According to r2SCAN+rVV10, the ligand transfer F* + Al(CH3)3 → CH3* + AlF(CH3)2, which hands CH3 to a top Hf atom (originally bonded to 6 F) on amorphous-phase HfF₄ (lateral cell area of 1.39 nm²) (remark: one site of one small amorphous model) has an interatomic C-Hf distance in the activated complex (bond made by the reaction) of 2.29 Å, an interatomic Al-F distance in the activated complex (bond made by the reaction) of 1.81 Å, an Al-C separation at the saddle point (bond broken in the reaction) of 2.40 Å, a F-Hf separation at the saddle point (bond broken in the reaction) of 2.09 Å and a lower-bound estimate of the imaginary harmonic frequency at the transition state of 103 cm⁻¹.